- B substituting for Si at the Σ3 (112)[1-10] symmetric tilt grain boundary in fluorite CoSi2, 0.96 at/nm² of solute: PBEsol + Landauer transport (remark: the same calculation in r2SCAN missed its lab check on pure metals' clean boundaries; may not be converged) additional specific resistance due to the solute 0.1 fΩ m², areal resistance 1.70 fΩ m², ⟨R⟩, average electron reflection probability 58.1 %, area-normalized Landauer conductance 0.3421 ×10¹⁵ S/m²
- amorphous Al2O3 with 7.2 OH per nm², reaction O-H* + WCl5 → O-WCl4* + HCl at a full inhibitor layer of aniline (bound by aniline + OH* → C6H6N* + H2O; 4.5 per nm²), 1.11 nm² cell, gas at 10 Pa: transition-state theory on optB88-vdW//r2SCAN+rVV10 (remark: not checked against measurements; from a constrained structure, not a true saddle; one patch of a glass that a learned potential made; the slab has a lower form; with estimated vibrations) log10[k(400 °C)/s⁻¹] for the adsorbed precursor state reacting -10.3
- gas-phase dissociation Se(OEt)2⁻ → Se(OEt) + OEt⁻: ωB97M-V//ωB97X-D3(BJ) (remark: not checked against measurements) D(0 K) 1.57 eV
- dissociation of CuO(acac)* into Cu(acac)* and O* on Cu(111), acac: acetylacetonate: r2SCAN+rVV10//rev-vdW-DF2 (remark: the same calculation in rev-vdW-DF2 missed its lab check; the saddle has no imaginary mode on a rigid slab) activation energy from the adsorbed reactant 0.59 eV
- isolated neutral Cl–Zr diatomic system, lowest-energy state found, with respect to the isolated atoms: scalar-relativistic Hartree-Fock (remark: not checked against measurements) V(r = 0.6 Å) 733.4 eV, V(r = 0.7 Å) 460.1 eV, V(r = 0.8 Å) 299.4 eV, V(r = 0.9 Å) 195.8 eV, V(r = 1 Å) 126.9 eV, V(r = 1.1 Å) 83.72 eV
- an O vacancy with added H near the interface of amorphous Al2O3 on amorphous In3GaZn2O8, 0.4 Å into the amorphous Al2O3 from interface 2: HSE06 (remark: one site in one model) net spin magnetic moment in charge state +1 0.00 μ_B, length of the shortest bond formed by the H atom, with Al, charge state +1 1.621 Å, IAO atomic charge of H for the defect in charge state +1 -0.26 e
- amorphous SiO2 surface carrying 4.1 × 10¹⁴ OH/cm², band of the skeletal bend at Si bonded to C and three O (the higher in wavenumber of 2 such; one mode per cell) at the reacting site after the step O-H* + SiPh(OMe)3 → O-SiPh(OMe)2* + MeOH, 1.5 nm² supercell: r2SCAN+rVV10 (remark: one small patch, and a learned potential made the glass; the product may have lower forms; less sure, as it couples to atoms that were held) band composition (share of the assigned motion) 21 %
- B2 AuZn in Pm-3m: r2SCAN (remark: not checked against measurements; the lattice has imaginary phonons at 295 K in one or more functionals) Au s-state weight in the summed PDOS at EF 20 %, Au p-orbital share of the PDOS at EF 22 %, Au-d fraction of the projected DOS at the Fermi energy 13 %, Zn s-state weight in the summed PDOS at EF 20 %, Zn p-orbital share of the PDOS at EF 23 %, Zn-d fraction of the projected DOS at the Fermi energy 1 %
- free-standing Hf0.5Zr0.5O2 slab (parent phase: polar orthorhombic Pca21, orientation: (011), cation layers: 6), P ∥ c, alternating Hf/Zr planes, unpassivated: r2SCAN+rVV10 (remark: not checked against measurements; it may have no barrier to the lower form; only metastable) avg. O bond length (O CN = 2, positive polar face) 2.01 Å, mean net Bader charge of O coordinated to 2 metal atoms at the positive polar face -1.25 e, avg. O bond length (O CN = 3, positive polar face) 2.16 Å, mean net Bader charge of O coordinated to 3 metal atoms at the positive polar face -1.33 e
- CH4 adsorbed on hydroxylated bixbyite Y2O3(111), with 3.1 bridging OH per nm², coverage 0.52 per nm², intact: rev-vdW-DF2//r2SCAN+rVV10 (remark: not checked against measurements) adsorption energy E_ads (negative = exothermic) -0.24 eV
- rutile-type TiO2 with 1 Al and 1 P substituted on the Ti sublattice per 16-formula-unit cell, energetically most favorable arrangement found, no external stress, P1 space group, axes of the rutile parent cell with a ≤ b, single-domain fixed-cell response at 0 K: PBEsol (remark: the same calculation in r2SCAN+rVV10 missed its lab check; the rutile cell can't hold a distortion that may lower it; the cell is polar, so this may be a frozen ferroelectric's response; undoped rutile TiO2 comes out much too soft) smallest principal value of the zero-frequency dielectric tensor 112, second-largest principal static dielectric constant 133, ε_static (largest eigenvalue) 222
- bare C54-TiSi2(001), surface Si atom (bonded to 4 Ti and 2 Si, and to Al of the adsorbate; 0.1 Å below the adsorbate-free surface's top heavy atom) beside intact adsorbed AlMe2Cl, coverage 0.64 per nm²: PBEsol ΔSCF on r2SCAN+rVV10 geometries (remark: its lab check passed, but had no case like this; the thin slab distorts; the surface is metastable, as it has a lower form; at best metastable, as a reacted form is lower) binding energy Eb of the silicon 2p3/2 level with respect to the Fermi energy after calibration to one experimental line 99.12 eV, binding energy offset of the silicon 2p3/2 photoemission peak from the substrate's own peak -0.04 eV
- InGaZnO4 (amorphous, quench rate = 3 K/ps), Zn atom (bonded to 4 O; 2.58 Å from the defect) at interstitial H (charge +1; as a hydroxyl; nearest metals Zn at 2.6 Å, Ga at 2.6 Å, Zn at 2.7 Å, In at 2.8 Å and In at 3.2 Å): r2SCAN (remark: not checked against measurements; a learned potential made the glass; includes a lasting rearrangement of the glass; without the cell's charged background, about 0.2 eV higher per unit of positive charge; with the core hole its sign may differ) Zn 1s binding energy shift without final-state effects, relative to the Zn average in the defect-free film 0.24 eV, Zn 1s binding energy shift in the initial-state approximation, relative to the same atom without the defect 0.18 eV
- gas-phase dissociative ionization e⁻ + 4-NCC6H4NH2 → C6H6N⁺ (SMILES Nc1cc[c]cc1) + CN + 2 e⁻, parent molecule: 4-aminobenzonitrile: B2GP-PLYP-D3(BJ)//ωB97X-D3(BJ) (remark: this method's mean absolute error is over its lab check's limit) thermodynamic threshold (T = 0 K) 13.79 eV
- clean (0001) surface of ruthenium, reaction [C5H14NSi]* + HfI4 → I* + [C5H14NSi]HfI3* at a full inhibitor layer of (dimethylamino)trimethylsilane (bound by SiMe3(NMe2) → SiC5H14N* + ½ H2; 1.9 per nm²), 1.57 nm² surface unit cell: optB88-vdW//r2SCAN+rVV10 (remark: not checked against measurements; an unconfirmed saddle) saddle-point energy relative to the isolated reactants 0.02 eV, activation barrier relative to the adsorbed state 0.57 eV
- wz-GaN, (0001) thin film under +1% biaxial strain: HSE06 on r2SCAN+rVV10 geometries (remark: this method missed its lab check) theoretical energy band gap 3.15 eV
- amorphous Ga2O3, 14 non-hydroxyl O atoms (those within 4 Å of the defect) at interstitial H (charge +1; as a hydroxyl; nearest metals Ga at 2.3 Å, Ga at 2.4 Å, Ga at 2.4 Å, Ga at 2.8 Å and Ga at 3.0 Å): r2SCAN (remark: not checked against measurements; a learned potential made the glass; without the cell's charged background, about 0.2 eV higher per unit of positive charge) site-averaged initial-state O 1s CLBE shift relative to the same sites without the defect 0.18 eV
- Ti5Si3 in P63/mcm, Li migration by the vacancy mechanism, on Ti's site, paired with a vacancy of Ti: r2SCAN (remark: this method missed its lab check) extrinsic diffusion activation energy (fixed vacancy concentration) 2.48 eV
- hydroxylated monoclinic ZrO2(-111), with 4.5 bridging OH per nm², reaction OH* + aniline → NHPh* + H2O, 1.33 nm² cell: ωB97M-V//r2SCAN+rVV10 (remark: r2SCAN+rVV10 missed its lab check on barriers; includes a rearrangement of the surface) activation barrier relative to the adsorbed state 0.52 eV
- reaction [Ge(OH)4] + C2H4O2 ⇌ [Ge(C2H3O2)(OH)3(H2O)] in aqueous solution, ligand, in any protonation state: acetate: ωB97M-V/SMD//B3LYP-D4 with 12 explicit outer waters (remark: not checked against measurements, and ωB97M-V/SMD's mean absolute error on binding constants is 1.8 log units) logarithm of the equilibrium constant (log_10 K) at 25 °C -1.1, ΔrG° at 25 °C 6.4 kJ mol⁻¹
- Ru adatom on Mo(211): PBEsol (remark: the same calculation in r2SCAN+rVV10 missed its lab check on barriers) lowest-barrier direction's hop activation energy 0.620 eV, hopping barrier in the direction with the second-lowest diffusion barrier 1.911 eV, exchange diffusion barrier with a surface atom 1.345 eV
- the reaction MoO2Cl2* + Si* → MoO2Cl* + SiCl* on Si-terminated hexagonal MoSi2(10-11): RPBE//rev-vdW-DF2 (remark: this method puts whole depositions too far uphill) reaction energy relative to isolated adsorbed species, without coadsorbate interactions -0.45 eV
- gaseous Al(O)Me, name: methyloxoaluminium: B2GP-PLYP-D3(BJ)//ωB97X-D3(BJ) (remark: not checked against measurements) IP_vert 9.59 eV, adiabatic ionization energy 9.32 eV, vertical EA 0.27 eV, AEA 0.78 eV, anion vertical detachment energy 1.39 eV
- Nb adatom on the C40 NbSi2(11-20) slab ending in a mixed Nb–Si layer, ideal bulk truncation, energetically most favorable termination: PBEsol + transition-state theory with r2SCAN vibrations (remark: the same calculation in r2SCAN missed its lab check on pure metals' adatoms; a lower path may exist; may not be converged with the cell's size; this ideal face wouldn't be stable in equilibrium) log10 of the single-defect diffusivity in the [001] direction in cm² s⁻¹ at 300 °C -29.8, log10 [δ_sD_s (cm³/s)] along [001], 100 °C, stoichiometric compound -69.9, log10 [δ_sD_s (cm³/s)] along [001], 300 °C, stoichiometric compound -48.7, log10 [δ_sD_s (cm³/s)] along [001], 400 °C, stoichiometric compound -42.9
- CuAu-ordered Ga0.5Al0.5As in P-4m2, Ta_Ga, ordered phase of the alloy: G0W0 from r2SCAN + r2SCAN relaxation energies (remark: spin-orbit coupling matters here, and is left out; less sure for a partly filled d or f shell; not converged with the cell's size; not checked against measurements) (+1/+2) double donor level above the valence band 0.49 eV
- polar orthorhombic (Pca21) HfO2 with Nd on 18.8% of the cation sites and compensating vacancies on 4.69% of the O sites, stress-free, one quasi-random Hf26Nd6O61 cell, single domain, axis 1 the long one and 3 along the polarization as counted from fluorite: LDA (remark: not checked against measurements; the polar phase is strongly distorted) stiffness tensor element c44 78 GPa, stiffness tensor element c55 73 GPa, stiffness tensor element c66 93 GPa
- reaction Ir(cyclo[CCH2CH2CHCHCH2CH2CH])* → Ir* + cyclo[CCH2CH2CHCHCH2CH2CH]* on Ir(111) precovered with 3.9 C per nm², 1.03 nm² surface supercell: harmonic transition-state theory on rev-vdW-DF2 (remark: this method missed its lab check on clean surfaces' barriers; the layer rearranges into a higher form than its reference, and a lower one may exist; the search may have missed a lower arrangement of the layer; a lower path may have been missed; DFT didn't follow the whole path) log10(k1/s⁻¹), forward step, T = 200 °C -9.9, log10(k1/s⁻¹), forward step, T = 300 °C -6.0, log10(k1/s⁻¹), forward step, T = 400 °C -3.2, base-10 logarithm of the per-site reverse rate constant in s⁻¹ at 300 °C and unit coverages 7.6
- gas-phase reaction WF5 + NH3 → WF4(NH2) + HF: transition-state theory on CCSD(T)//ωB97M-V (remark: not checked against measurements; the reactants first form a complex; the barrier from the reactants' complex may be much higher) log10 of the pseudo-first-order rate coefficient (s⁻¹) at 200 °C under 100 Pa of the co-reactant 2.8, log10 of the pseudo-first-order rate coefficient (s⁻¹) at 300 °C under 100 Pa of the co-reactant 2.7, log10 of the pseudo-first-order rate coefficient (s⁻¹) at 400 °C under 100 Pa of the co-reactant 2.6
- gold (Au) in Fm-3m, freestanding [100]-oriented nanowire, 1.07 nm in diameter,, periodic cell containing 21 atoms: r2SCAN (remark: not checked against measurements) excess energy with respect to bulk at 0 K 0.486 eV/atom, excess energy per unit nominal surface area at 0 K 1.18 J/m^2
- indium monoantimonide (InSb), B_In, growth conditions chosen to minimise the dopant's formation energy, chemical potentials of 0 eV (B) and -0.41 eV (In) referenced to the elements: r2SCAN+rVV10 with HSE06 band edges (remark: an unsure finite-size correction; not checked against measurements) formation energy in the 0 charge state with the Fermi level at the valence band maximum 1.90 eV, formation energy in the -1 charge state with the Fermi level at the valence band maximum 2.99 eV, defect formation energy with EF halfway between the VBM and CBM 1.90 eV
- one nitrogen atom incorporated on the cobalt sublattice of CoSi at 3.0 Å below the Co/Si-terminated (100) face, N shifts off the site during geometry optimization: r2SCAN+rVV10 on rescaled rev-vdW-DF2 geometries (remark: the same calculation in rev-vdW-DF2 missed its lab check on pure metals; the slab may have a lower magnetic state) energy change on moving the impurity to this site from an equivalent site 4.3 Å below the surface -0.50 eV
- monoclinic hafnium(IV) oxide, C_O, charge +4, at a 3-fold site of O, C1 symmetry, local vibrational mode: the 2nd highest of 3, mainly a stretch of O-C: PBEsol at r2SCAN's lattice (remark: its lab check passed, but had no case like this) wave number within the harmonic approximation 1174 cm⁻¹